* Nb₄Al₃Mo₂ [P3̄m1, trigonal]: HSE06 (remark: without LO-TO splitting) highest phonon wavenumber at q = 0 (without LO–TO splitting) 324 1/cm
* Sr₂IrPt₃Tl₄ [P4̄m2, tetragonal]: HSE06 (remark: without LO-TO splitting) highest phonon wavenumber at q = 0 (without LO–TO splitting) 158 1/cm
* Ti₃MoCo₂Cu₂ [P4mm, tetragonal]: HSE06 (remark: without LO-TO splitting) highest phonon wavenumber at q = 0 (without LO–TO splitting) 336 1/cm
* MnNbZn₆ [P4/mmm, tetragonal]: PBEsol (remark: without LO-TO splitting) highest phonon wavenumber at q = 0 (without LO–TO splitting) 254 1/cm
* V₃W₄ [R3̄, rhombohedral]: PET-OMAD-S (machine-learned potential) (remark: without LO-TO splitting) highest phonon wavenumber at q = 0 (without LO–TO splitting) 294 1/cm
* YRhP [I4₁md, tetragonal]: PET-OMat-S (machine-learned potential) (remark: without LO-TO splitting) highest phonon wavenumber at q = 0 (without LO–TO splitting) 368 1/cm
* HfAg₈ [I4/mmm, tetragonal]: PBEsol (remark: without LO-TO splitting) highest phonon wavenumber at q = 0 (without LO–TO splitting) 153 1/cm
* Ge₅Si₄C₃ [Pm, monoclinic]: SevenNet-0 (machine-learned potential) (remark: without LO-TO splitting) highest phonon wavenumber at q = 0 (without LO–TO splitting) 969 1/cm
* In₃GaNSb₃ [Pm, monoclinic]: PET-MAD-S 1.6 (machine-learned potential) (remark: without LO-TO splitting) highest phonon wavenumber at q = 0 (without LO–TO splitting) 522 1/cm
* C18H10Cl2N2O4 [P21/c], at 2 GPa: PET-MAD-S 1.6+D3(BJ) (machine-learned potential) (remark: without LO-TO splitting) highest phonon wavenumber at q = 0 (without LO–TO splitting) 3255 1/cm
* BaPbCl [R-3m]: rev-vdW-DF2 (remark: without LO-TO splitting) highest phonon wavenumber at q = 0 (without LO–TO splitting) 165 1/cm
* SnGe2SeTe2 [P-3m1]: PET-MAD-S 1.6 (machine-learned potential) (remark: without LO-TO splitting) highest phonon wavenumber at q = 0 (without LO–TO splitting) 154 1/cm
* Sc₄Ir₃Pd [Cmmm, orthorhombic]: PET-OMat-S (machine-learned potential) (remark: without LO-TO splitting) highest phonon wavenumber at q = 0 (without LO–TO splitting) 321 1/cm
* LuSiO [R3̄m, rhombohedral]: MACE-MPA-0 (machine-learned potential) (remark: without LO-TO splitting) highest phonon wavenumber at q = 0 (without LO–TO splitting) 458 1/cm
* Ba2RhAu [R3m]: PET-OMat-S (machine-learned potential) (remark: without LO-TO splitting) highest phonon wavenumber at q = 0 (without LO–TO splitting) 154 1/cm
* KScTe₂ [P6₃/mmc, hexagonal]: PBEsol (remark: without LO-TO splitting) highest phonon wavenumber at q = 0 (without LO–TO splitting) 247 1/cm
* Ag₄CuAl₅ [P4/mmm, tetragonal]: MACE-MPA-0 (machine-learned potential) (remark: without LO-TO splitting) highest phonon wavenumber at q = 0 (without LO–TO splitting) 228 1/cm
* SrAg₂Al₃ [P6/mmm, hexagonal]: PBEsol (remark: without LO-TO splitting) highest phonon wavenumber at q = 0 (without LO–TO splitting) 355 1/cm
* BaCdAsF [P4/nmm, tetragonal]: PBEsol (remark: without LO-TO splitting) highest phonon wavenumber at q = 0 (without LO–TO splitting) 250 1/cm
* BaSnHf₂O₆ [Pmm2, orthorhombic]: SevenNet-l3i5 (machine-learned potential) (remark: without LO-TO splitting) highest phonon wavenumber at q = 0 (without LO–TO splitting) 666 1/cm
* LaZrO2 [R-3m]: SevenNet-l3i5 (machine-learned potential) (remark: without LO-TO splitting) highest phonon wavenumber at q = 0 (without LO–TO splitting) 404 1/cm
* ZrCrN₂ [P6̄, hexagonal]: PET-OMat-S (machine-learned potential) (remark: without LO-TO splitting) highest phonon wavenumber at q = 0 (without LO–TO splitting) 662 1/cm
* CdBr2, sheet, -1% uniaxial strain in its plane, at right angles to a shortest lattice vector: r²SCAN (remark: without LO-TO splitting) highest phonon wavenumber at q = 0 (without LO–TO splitting) 182 1/cm
* B1 YN, -1.6% (110) biaxial strain: PBEsol (remark: without LO-TO splitting) highest phonon wavenumber at q = 0 (without LO–TO splitting) 248 1/cm